Within GW (G0W0@HSE06), SrPtO3 (space group Cmcm) is found to have a calculated minimum direct band gap of 3.267 eV.
Mo$_{2}$CuRuNi$_{2}$Ga$_{2}$ (space group C222) was studied in DFT (PBEsol), where its compression modulus equals 220 GPa.